Calculated properties

Task: estimate the r2SCAN result for amorphous Mg0.7P0.3O1.45 on GaN (remark: a learned potential made the glass).
Answer: ρ (insulator) 2.707 g cm⁻³ and optical dielectric constant of the insulator 2.442

Task: estimate the r²SCAN with HSE06 band edges result for La2Ni3/InGaP2(001) (remark: this method failed its lab check).
Answer: electron barrier height 0.87 eV and hole barrier height 0.86 eV

Q: What does r²SCAN+rVV10 with HSE06 band edges give for single-layer SnS2 contacted by Ti3C2Cl2 (remark: this method failed a lab check: a barrier's change between two contacts, against spectra)?
A: The electron barrier height is 0.259 eV and the hole barrier height is 2.204 eV.

Task: estimate the r²SCAN+rVV10 with HSE06 band edges result for I-42d CuAlSe2(103) on Pna21 CdP2(100).
Answer: valence band lineup (CuAlSe2 measured from CdP2) -0.41 eV and conduction band lineup (CuAlSe2 measured from CdP2) -0.22 eV

Task: estimate the r2SCAN result for ZrO2 with a Sn3Hf metal gate (remark: a learned potential made the glass; this method failed a lab check: effective work function on HfO₂).
Answer: effective metal work function 3.946 eV

Task: estimate the r2SCAN result for MoNi4 on diamond(111).
Answer: interface energy per unit area 3.23 J/m^2

Task: estimate the a dielectric-dependent hybrid + SOC result for the β-Al0.75In0.5Ga0.75O3–β-Ga2O3 heterointerface, (−201) orientation, at the in-plane lattice constant of β-Al0.75In0.5Ga0.75O3.
Answer: conduction band lineup (β-Ga2O3 measured from β-Al0.75In0.5Ga0.75O3) -0.372 eV, computed E_g(β-Al0.75In0.5Ga0.75O3) 4.957 eV and computed E_g(β-Ga2O3) 4.779 eV

Q: What does r²SCAN+rVV10 with HSE06 band edges give for the ZnSnAs2(110) [I-42d]/BaTiO3(010) [Amm2] heterojunction?
A: The valence band lineup (ZnSnAs2 measured from BaTiO3) is 3.23 eV and the conduction band lineup (ZnSnAs2 measured from BaTiO3) is 0.36 eV.

Task: estimate the r²SCAN+rVV10 result for the Hf(0001)/Ga-ended Ti2GaC(0001) interface.
Answer: interfacial distance 2.36 Å

Task: estimate the r²SCAN+rVV10 result for InAs(110) [F-43m] on a ZnS(110) [F-43m] substrate.
Answer: ideal work of separation (W_sep) 0.38 J/m^2, shortest interatomic distance across the interface 2.33 Å and dipole-induced potential shift at the interface -0.21 eV

Q: What does r²SCAN+rVV10 give for single-layer α-In2Se3 (octahedral In down) contacted by Sn(101)?
A: The unrelaxed work of separation W_sep is 0.474 J/m^2, the interlayer distance is 2.767 Å, the WF of the contact is 4.304 eV and the ΔE_vac on adding the sheet is -0.459 eV.

Task: estimate the r²SCAN+rVV10 with HSE06 band edges result for the GaSe(0001) [P-6m2]/WSe2(0001) [P63/mmc] heterojunction (remark: this method missed its lab check).
Answer: valence band lineup (GaSe measured from WSe2) -0.35 eV and conduction band lineup (GaSe measured from WSe2) 0.01 eV

Task: estimate the r²SCAN+rVV10 result for TiRu(110) [Pm-3m] on a ScNbO4(110) [P2/c] substrate (remark: this method failed a lab check: work of separation).
Answer: ideal work of separation (W_sep) 1.99 J/m^2

Task: estimate the r²SCAN with HSE06 band edges result for YPt3 on SiGe(001) (remark: this method failed its lab check).
Answer: electron barrier height 0.64 eV and hole barrier height 0.40 eV

Task: estimate the HSE06 + SOC result for the Al0.6875In0.3125N–Ga0.1875Al0.8125N heterointerface, (0001) orientation, at the in-plane lattice constant of GaN.
Answer: conduction band lineup (Ga0.1875Al0.8125N measured from Al0.6875In0.3125N) 1.266 eV, computed E_g(Al0.6875In0.3125N) 2.908 eV and computed E_g(Ga0.1875Al0.8125N) 4.669 eV

Task: estimate the HSE06 result for the ZnSiAs2(100) [I-42d]/Si(100) [Fd-3m] heterojunction, fit 2 (remark: this method missed its lab check).
Answer: valence band lineup (ZnSiAs2 measured from Si) 0.25 eV and conduction band lineup (ZnSiAs2 measured from Si) 0.81 eV